H-covered Ge(100) at 4.7 H atoms/nm², starting from the clean p(2×2) buckled-dimer surface, 1.28 nm² cell by HSE06//r²SCAN+rVV10 (remark: r2SCAN+rVV10 missed its lab check on level shifts) => E_v of the slab relative to E_vac -5.10 eV, lowest empty electronic level of the slab, measured from vacuum -3.87 eV
non-crystalline Si3N4 with areal densities of 4.3 fluorine atoms/nm² and 4.3 NH groups/nm², etch step (*N)SiF3 + H(g) → *NH + SiF3(g) (H• breaking the last Si-N back bond, from the N side; once the site has reacted with 2 HF), at a site with one Si that starts bonded to F at 1.57, F at 1.58, F at 1.58 and N at 1.67 Å, whose 1.67 Å bond breaks, 1.16 nm² cell by r²SCAN+rVV10 (remark: its edge-sharing tetrahedra may be unusually reactive; one patch of a glass that a learned potential made; one site of one small amorphous model; the surface is metastable, as it has a lower form) => E_HOMO − E_vac of the slab (after the step, any gaseous product desorbed) -5.72 eV, vacuum-aligned lowest unoccupied level of the product slab, free of gaseous products -1.52 eV, outward dipole difference per cell, μ_final − μ_initial, between the surfaces after and before the step, with any gaseous product desorbed 0.30 e Å
amorphous SiO2 surface with a coverage of 4.1 OH/nm², etch step (*O)3SiF + PF3(g) → (*O)2SiF2 + *OPF2 (PF3 breaking the Si-O back bond), at the Si that starts bonded to F at 1.58, O at 1.60, O at 1.61 and O at 1.63 Å, whose 1.63 Å bond breaks, 1.45 nm² cell by r²SCAN+rVV10 (remark: one patch of a glass that a learned potential made; one site of one small amorphous model; the reference surface relaxed to a lower form; the surface is metastable, as it has a lower form) => E_HOMO (slab, before reaction, vs. vacuum) -8.30 eV, pre-reaction lowest unoccupied energy level of the slab with respect to vacuum -2.08 eV, change in outward dipole moment per cell from the initial surface to the transition state 0.17 e Å
Si(111), with one F on each top Si atom, etch step (*Si)2SiF2 + HCl(g) → (*Si)SiClF2 + *SiH (HCl breaking the Si-Si back bond; once the site has reacted with 1 F2), 1.15 nm² cell by r²SCAN+rVV10 (remark: an adsorbed atom starts beneath the surface; its k-points omit Γ, so the gap may be too wide) => E_HOMO (slab, before reaction, vs. vacuum) -6.98 eV, pre-reaction lowest unoccupied energy level of the slab with respect to vacuum -5.51 eV
aminated monoclinic HfO2(001), with 3.8 bridging NH2 and 3.8 bridging OH per nm², after replacing 2.8 NH2 per nm² by Br, 1.05 nm² cell by r²SCAN+rVV10 (remark: the starting surface has a lower form) => E_v of the slab relative to E_vac -7.00 eV, lowest empty electronic level of the slab, measured from vacuum -2.98 eV
initially bare wurtzite ZnO(10-10) after replacing 4.5 O per nm² by 2 Br apiece, 1.34 nm² cell by HSE06//r²SCAN+rVV10 (remark: a rebuilt layer, which a real surface needn't reach) => E_v of the slab relative to E_vac -6.99 eV, lowest empty electronic level of the slab, measured from vacuum -4.81 eV